First-principles data

crystal  symmetry  system  theory  remark  result
NbSeI3  C2/c  As substituting for Se, 1 in 8  vdW-DF2  -  total magnetization of the cell 1 μ_B; max. atomic spin moment m$_{s}$ 0.371 μ_B
ScHfN$_{2}$  P6$_{3}$/mmc, #194  neutral vacancy on the N sublattice, 32-atom supercell, referenced to the pure elements  r2SCAN+SOC  doubtful: it includes the strain energy of another functional's geometry  E$_{form}$ 4.11 eV
La$_{6}$Ag$_{2}$Zn  P$\bar{3}$m1, #164  -  r²SCAN  -  formation energy per atom -0.14 eV per atom
La8SnBi3Te4  R-3m  neutral Te vacancy (site 2 of 2), 32-atom cell, from the pure elements  r2SCAN+rVV10  -  E$_{form}$ 4.74 eV